Compound & Symmetry & Method & Result \\
\hline
KW2O6 & Fm-3m, cubic & r2SCAN & second-largest principal plasma energy ħω_p as a fraction of the largest 1; ⟨ε_2^inter⟩ (λ = 800–2500 nm) 0.3; average C_abs/V of a small sphere in water (λ = 700–1350 nm) 46.9 μm² per μm³; average C_abs/V of a small sphere in water (λ = 400–700 nm) 2.8 μm² per μm³ \\
Nb6CuGe & Pm-3 & anisotropic Eliashberg theory in PBEsol & critical temperature within the anisotropic Migdal–Eliashberg formalism 25.0 K \\
MgInCl3 & Cmcm, orthorhombic & HSE06 & calculated minimum vertical gap between the valence and conduction bands 3.24 eV \\
NaCu2S2 & P-3m1, trigonal & r2SCAN & mean atomic volume 17 Å³/atom \\
TiTa2Mo & Fm-3m, cubic & r2SCAN+rVV10 & density ρ 12.44 g/cm^3; E_coh 6.94 eV/atom; Fermi-level density of states 1.083 per eV per atom \\
Y2SiBr & P63/mmc, hexagonal & phonons alone in PBEsol, at 300 K & electron MFP at room temperature 6.0 nm \\
lithium nickel oxide (LiNiO2) & I41/amd, tetragonal & r2SCAN+U & magnetic moment per atom 0.2 μB/atom \\
Sr2La2Sb3 & I213 & r2SCAN & mean atomic volume 34 Å³/atom \\
Tl2ReNCl4 & P4mm & an optimally tuned hybrid with spin-orbit coupling & calculated E_g 2.3 eV \\
NaCrTe2 & P-3m1, trigonal & r2SCAN & mean atomic volume 26 Å³/atom \\
Li2BaGe2 & I4/mmm & r2SCAN+rVV10 & formation energy from the elements -0.5 eV/atom \\
LuHg8Ga & R-3m, rhombohedral & a learned potential, which relaxed it where DFT didn't & MLIP-optimized volume 22.11 Å³/atom; ΔE_f (MLIP-only relaxation) -0.133 eV/atom; MLIP E_hull (MLIP-relaxed structure) 56 meV/atom \\
samarium pyrogermanate (Sm2Ge2O7) & P21/c, monoclinic & r2SCAN & bulk modulus 109 GPa \\
Ba3SiO & R-3, rhombohedral & HSE06 & formation energy from the elements -1.0 eV/atom \\
K2TeI2Cl4 & C2/m & r2SCAN+rVV10 & static k value 8 \\
tetragonal strontium magnesium tungstate & - & r2SCAN & formation energy from the elements -3.0 eV/atom \\